DFT results

## AlTiY$_{2}$C (P4/mmm)
SCAN+rVV10 results
remark: doubtful: the cell and its end members may not have kept one structure
mixing energy relative to Y$_{3}$AlC and Ti$_{3}$AlC in the Pm-3m structure: 107.0 meV atom⁻¹